Calculated properties

We ran DFT-PBEsol on a manganese substitutional on copper in hexagonal CuNi<sub>3</sub>CaB (P6/mmm) (substitution level 1/6) and found that its density of states within about 0.4 eV of the Fermi level is 0.397 states/eV per atom, its spin polarisation near the Fermi level is -4.21 %, its net spin moment of the cell is 4.072 μB and its largest spin moment on one atom is 3.538 μB.